DFT results

cubic ZrFe2Zn20 [Fd-3m] | r2SCAN with spin–orbit coupling | spin magnetisation: 0.09 T
cubic Fr2RbCrF6 [Fm-3m] | r2SCAN with spin–orbit coupling | spin magnetisation: 0.18 T
cubic HfCo4Ga [F-43m] | r2SCAN with spin–orbit coupling | spin magnetisation: 0.92 T
cubic ScCo5 [F-43m] | r2SCAN with spin–orbit coupling | spin magnetisation: 1.26 T
MgWFe4 [F-43m] | r2SCAN with spin–orbit coupling | spin magnetisation: 1.16 T
trigonal CsNaTcF6 [P-31c] | r2SCAN with spin–orbit coupling | spin magnetisation: 0.19 T
MnNi9Ga2 [P4/mmm] | r2SCAN with spin–orbit coupling | spin magnetisation: 0.65 T
Co2MnGe [Fm-3m] | r2SCAN with spin–orbit coupling | spin magnetisation: 1.27 T [lab value: saturation magnetisation = 1.307 T (bulk)]
cubic YMnRh2 [Fm-3m] | r2SCAN with spin–orbit coupling | spin magnetisation: 0.79 T
ScFe2Ge2 [I4/mmm] | r2SCAN with spin–orbit coupling | spin magnetisation: 0.79 T
cubic Rb2LiGdF6 [Fm-3m] | r2SCAN with spin–orbit coupling | spin magnetisation: 0.51 T
cubic ordered Zr0.5Ti0.5Co2 [F-43m] | r2SCAN with spin–orbit coupling | spin magnetisation: 0.60 T
NbFe2 [Fd-3m] | r2SCAN with spin–orbit coupling | spin magnetisation: 1.25 T
rhombohedral Sr2Eu(PO4)2 [R-3m] | r2SCAN with spin–orbit coupling | spin magnetisation: 0.49 T
CaMgNi4 [F-43m] | r2SCAN with spin–orbit coupling | spin magnetisation: 0.18 T
cubic Fe2AlSi [Pm-3m] | r2SCAN with spin–orbit coupling | spin magnetisation: 0.11 T